Calculated properties

Task: estimate the r²SCAN+D3(BJ) result for C14H12N2S4 [P-1].
Answer: V/N 11 Å³ per atom

Task: estimate the PBEsol result for ordered Hf0.5Ti0.5O2 [P-42_1m] (ε_biax = +1% in the (001) plane).
Answer: V/N 11 Å³ per atom